BLYP predicts that CdPb2SnS4 [P4/mmm] (remark: doubtful: the cell and its end members may not have kept one structure) has a ΔE_mix vs. Pm-3m Sn3CdS4 and Pm-3m Pb3CdS4 of 1.773 meV/atom.